Calculated properties

Calculations on hydroxylated β-Ga2O3(010) (5.8 terminal + 5.8 bridging OH per nm²) with adsorbed XeF2 (non-dissociative adsorption, θ = 0.73 nm⁻²) with r²SCAN+rVV10 (remark: at best metastable, as a reacted form is lower in r2SCAN+rVV10) yield a net Bader charge on the adsorbate of 0.01 e and a vacuum level shift on adsorption of 0.03 eV.
Calculations on Ni(CH3C(O)CHC(CH2)O)(acac) adsorbed on Al-terminated NiAl(100) (acac: acetylacetonate) with rev-vdW-DF2 (remark: some starts fell apart, so it may be short-lived) yield a net Bader charge on the adsorbate of -5.45 e, a work function change on adsorption (one adsorbate per 1.49 nm²) of -0.54 eV and a highest harmonic wavenumber of the adsorbate of 3057 cm-1.
Calculations on SiH2(NHtBu)2 adsorbed on bare bixbyite In2O3(111) (non-dissociative adsorption, θ = 0.56 nm⁻²) with r²SCAN+rVV10 (remark: at best metastable, as a reacted form is lower in r2SCAN+rVV10) yield a net Bader charge on the adsorbate of 0.32 e and a vacuum level shift on adsorption of -0.52 eV.
Calculations on SiH4 adsorbed on Mo(110) precovered with 2.3 (Cp) per nm² (1.75 nm² cell) with rev-vdW-DF2 (remark: an adsorbed state may be short-lived; it may split as it lands) yield a net Bader charge on the adsorbate of -0.74 e, a work function change on adsorption of 0.18 eV and a highest harmonic wavenumber of the adsorbate of 2094 cm-1.
With rev-vdW-DF2, we obtain for (CH3)3CNH2 on Ru(0001) in the presence of preadsorbed Cp (1.9 × 10¹⁴ cm⁻²) (supercell area of 1.59 nm²) a net Bader charge on the adsorbate of 0.06 e, a work function change on adsorption of -0.47 eV and a highest harmonic wavenumber of the adsorbate of 3313 cm-1.
Calculations on C2H6/GaAs(110), clean surface (non-dissociative adsorption, θ = 0.74 nm⁻²) with r²SCAN+rVV10 yield a net Bader charge on the adsorbate of -0.02 e and a vacuum level shift on adsorption of -0.16 eV.
Calculations on hexafluoroacetylacetone (enol) adsorbed on fluorinated bixbyite Y2O3(111), with 3.1 bridging F per nm² (non-dissociative adsorption, θ = 0.52 nm⁻²) with r²SCAN+rVV10 (remark: at best metastable, as a reacted form is lower in r2SCAN+rVV10) yield a net Bader charge on the adsorbate of -0.37 e and a vacuum level shift on adsorption of 0.42 eV.
Calculations on CH3CHCHC adsorbed on Mo/Si-terminated tetragonal MoSi2(110) with rev-vdW-DF2 yield a net Bader charge on the adsorbate of -1.68 e, a work function change on adsorption (one adsorbate per 1.25 nm²) of -0.24 eV and a highest harmonic wavenumber of the adsorbate of 3016 cm-1.
With rev-vdW-DF2, we obtain for HCOO on the methylcyclopentadienyl-modified Rh(111) slab (initial MeCp surface density 1.9 per nm²) (supercell area of 1.57 nm²) a net Bader charge on the adsorbate of -0.60 e, a work function change on adsorption of -0.03 eV and a highest harmonic wavenumber of the adsorbate of 2893 cm-1.
With rev-vdW-DF2, we obtain for the adsorbate cyclo[C(CH2CH3)(Si)CHCHCHCH] on a CoSi2(110) slab with Co and Si both in the terminating layer a net Bader charge on the adsorbate of 0.18 e, a work function change on adsorption (one adsorbate per 1.21 nm²) of -0.72 eV and a highest harmonic wavenumber of the adsorbate of 3134 cm-1.
Calculations on CO2 adsorbed on bare wurtzite ZnO(10-10) (coverage 0.75 per nm², intact) with r²SCAN+rVV10 yield a net Bader charge on the adsorbate of -0.17 e and a vacuum level shift on adsorption of 0.40 eV.
Calculations on IrCp(CO) adsorbed on Ir(100) with rev-vdW-DF2 (remark: an adsorbate's ring lies on the surface, and has nearly left its metal) yield a net Bader charge on the adsorbate of -0.14 e, a work function change on adsorption (one adsorbate per 1.19 nm²) of -0.67 eV and a highest harmonic wavenumber of the adsorbate of 3044 cm-1.
Calculations on Si2H6(ads) on Si-terminated t-WSi2(112) (F precoverage = 16.9 nm⁻²) (supercell area of 1.24 nm²) with rev-vdW-DF2 (remark: the surface itself rearranges; the layer rearranges into a lower form than its reference; the layer has a lower arrangement that the search missed; may include a further rebuilding of the surface) yield a net Bader charge on the adsorbate of 0.05 e, a work function change on adsorption of -0.12 eV and a highest harmonic wavenumber of the adsorbate of 2172 cm-1.
With rev-vdW-DF2, we obtain for CH3 adsorbed on Al-terminated Al3Ti(110) precovered with 8.6 CH3 per nm² (1.4 nm² cell) (remark: the surface itself rearranges; the layer rearranges into a lower form than its reference; an adsorbed state may be short-lived; the layer has a lower arrangement that the search missed; the layer is metastable) a net Bader charge on the adsorbate of -0.67 e, a work function change on adsorption of 0.15 eV and a highest harmonic wavenumber of the adsorbate of 3038 cm-1.
Calculations on SiMe3(NMe2) adsorbed on GaN(10-10), with one NH2 on each top Ga and one H on each top N (non-dissociative adsorption, θ = 1.01 nm⁻²) with r²SCAN+rVV10 yield a net Bader charge on the adsorbate of 0.00 e and a vacuum level shift on adsorption of -0.18 eV.
Calculations on atomic Mo adsorbed on Si-terminated Mo3Si(110) precovered with 14.8 Si per nm² (1.35 nm² cell) with rev-vdW-DF2 (remark: the layer has a lower arrangement that the search missed) yield a net Bader charge on the adsorbate of 0.07 e, a work function change on adsorption of -0.17 eV and a highest harmonic wavenumber of the adsorbate of 216 cm-1.